Computed values

CH$_3$N/HfSi(210) (Si termination, lattice parameters b < c < a) / RPBE//rev-vdW-DF2 (remark: the same calculation in rev-vdW-DF2 missed its lab check) / energy of formation from CH$_4$(g), NH$_3$(g) and H$_2$(g) 0.58 eV
neutral Ga atom interacting with a neutral Sb atom in vacuum, positive sign corresponds to δ+ on Sb, lowest electronic state obtained / scalar-relativistic r2SCAN / dipole moment at R = 1.3 Å -0.40 D / dipole moment at R = 1.4 Å -0.62 D / dipole moment at R = 1.5 Å -0.83 D / dipole moment at R = 1.6 Å -1.03 D / dipole moment at R = 1.8 Å -1.38 D / dipole moment at R = 2 Å -1.67 D
oxygen vacancy in amorphous indium–gallium oxide (In:Ga atomic ratio 2:1), 180-atom cell, configuration 6 / DD-PBE0 (remark: a learned potential made the glass; not checked against measurements; corrected for the glass's own relaxation) / CTL (+2/0) depth from the CBM, most stable site at each charge -0.14 eV
second transition state in the aqueous cleavage of the Ge-O bond of GeF3-OSiH3 (a cluster model of SiGe's oxide) by H2O2 (keeping its O-O bond), 3 further explicit waters, etchant at 1 mol/L, associative path; at this point: Ge-O forms / B3LYP-D4/C-PCM / interatomic distance r(Ge-O) for the bond to the departing group 1.795 Å / magnitude of the imaginary frequency ν‡ 43 cm^-1 / forming Ge–O bond distance 3.037 Å / angle between the incoming and leaving groups at the reaction center 76 degrees
NbC (niobium carbide) (Fm$\bar{3}$m), vacancy-mediated migration of Ru, substituting for C, as a complex with a vacant C site / RPBE on r2SCAN geometries (remark: the same calculation in r2SCAN missed its lab check; the ideal crystal is unstable in this method) / extrinsic diffusion activation energy (fixed vacancy concentration) 2.17 eV
amorphous In-Ga-Zn-O (In:Ga:Zn = 2:1:1), O atom (bonded to 3 In and 1 Ga; 2.54 Å from the defect) at interstitial H (charge -1; as H on metal; nearest metals Ga at 1.6 Å, In at 2.1 Å, Ga at 2.9 Å, Ga at 3.3 Å and Ga at 3.7 Å) / r2SCAN (remark: such values missed their lab check; a learned potential made the glass; usually not the lowest form at this charge; includes a lasting rearrangement of the glass) / C_Q(¹⁷O) 4.04 MHz / electric field gradient asymmetry parameter 0.67
the Σ19 (532)[-111] symmetric tilt grain boundary in bcc Mo / r2SCAN / nearest-neighbor Mo-Mo distance (shortest) 2.50 Å
amorphous SiO2 on amorphous InGaZnO4 (model 2), O atom (bonded to 2 Ga at 1.86 to 1.96 Å and 1 Zn at 1.93 Å; 3.1 Å from the defect's centre; 3.4 Å into the amorphous InGaZnO4 from the interface) at an O vacancy with added 2 F (charge 0; 2.9 Å into the amorphous InGaZnO4 from the interface) in a stack / HSE06 ΔSCF (remark: atoms' shifts narrowly missed their lab check; one small model of the interface; includes a wider rearrangement of the stack) / O 1s core-level shift with respect to the mean binding energy in the interior of a-InGaZnO$_4$ without the defect 0.00 eV